Simulation summary

One O atom captured by the Si monovacancy in niobium disilicide (NbSi2) (space group P6_222) (O coordination: 1 Si, vacancy E_f included, O ref.: H2O with H2 evolved, Si ref.: pure element) was studied in RPBE on rescaled r2SCAN geometries (remark: not checked against measurements), where its E_sol (no ZPE) equals 3.17 eV and its solution energy including r2SCAN zero-point energy equals 2.95 eV.
The reaction La-O-H* + ZnEt2 → La-O-ZnEt* + C2H6 (next cycle's ligand exchange; following O-H* + LaCp3 → O-La(C5H5)2* + CpH and then O-La(C5H5)2* + H2O → O-La(C5H5)(OH)* + CpH and then O-La(C5H5)(OH)* + H2O → O-La(OH)2* + CpH; the grafted La is bonded to two O and two OH of the surface) on α-cristobalite SiO2(101) with a single-silanol surface concentration of 4.9 × 10¹⁴ cm⁻² (in-plane supercell area of 1.63 nm²) was studied in transition-state theory on r2SCAN+rVV10 (remark: this method missed its lab check on barriers; a higher saddle may lie on the way; other bonds change too; the starting surface has a lower form), where its base-10 logarithm of the forward reaction rate constant (s⁻¹) from the adsorbed complex at 100 °C equals 5.9, its base-10 logarithm of the forward reaction rate constant (s⁻¹) from the adsorbed complex at 200 °C equals 7.4, its base-10 logarithm of the forward reaction rate constant (s⁻¹) from the adsorbed complex at 300 °C equals 8.4 and its base-10 logarithm of the forward reaction rate constant (s⁻¹) from the adsorbed complex at 400 °C equals 9.1.
interstitial O in amorphous In-Ga-Zn oxide (In:Ga:Zn = 1:3:2) (mean over sites) was studied in HISS + transition-state theory with r2SCAN prefactors (remark: a learned potential made the glass; not checked against measurements; it may sooner change its charge at most sites; a lower hop is often missed), where its log₁₀(k/s⁻¹) for lowest-barrier transfer of the O–O bond to a new O pair, q = 0, 100 °C equals -10.9, its log₁₀(k/s⁻¹) for lowest-barrier transfer of the O–O bond to a new O pair, q = 0, 250 °C equals -4.1 and its log₁₀(k/s⁻¹) for lowest-barrier transfer of the O–O bond to a new O pair, q = 0, 400 °C equals -0.3.
The reaction H(g) → H(surface) on H-adsorbed GaN(10-10) (θ = 4.1 H/nm², initially adsorbate-free surface) (surface area of 0.99 nm² per cell) was studied in RPBE//r2SCAN+rVV10 (remark: not checked against measurements), where its mean energy change of the reaction on going from zero to this coverage equals -3.12 eV.